First-principles data

monoclinic Cu2ScInW4O16 (C2, monoclinic)
functional: PET-OMAD-S (machine-learned potential)
Voigt–Reuss–Hill shear modulus: 49.62 GPa
VRH-averaged elastic modulus E: 132.5 GPa
maximum phonon frequency at Γ (simulation cell): 840.4 cm⁻¹
formation energy referenced to the C2/c phases of CuInW2O8 and CuScW2O8: 0.723 meV/atom
isotropic Poisson ratio (VRH): 0.335
longitudinal acoustic velocity (polycrystalline average): 5.073 km s⁻¹